Simulation summary

1. single He atom on a freestanding 1H-WSe$_{2}$ monolayer with one Se vacancy in the top surface: r2SCAN+rVV10 ZPE correction (permeation TS minus free-gas reference) 0.107 eV
2. gas-phase abstraction Ru(MeCp)2 + OH → Ru(cyclo[C(CH2)CHCHCHCH])(MeCp) + H2O: transition-state theory with Eckart tunneling on PBE0-D3(BJ)//ωB97X-D3(BJ) (remark: not checked against measurements; overstated, as the saddle lies below the reactants) log10 k at 100 °C (high-pressure limit, k in cm³ molecule⁻¹ s⁻¹) -10.2, log10 k at 200 °C (high-pressure limit, k in cm³ molecule⁻¹ s⁻¹) -10.7, log10 k at 300 °C (high-pressure limit, k in cm³ molecule⁻¹ s⁻¹) -11.1, log10 k at 400 °C (high-pressure limit, k in cm³ molecule⁻¹ s⁻¹) -11.3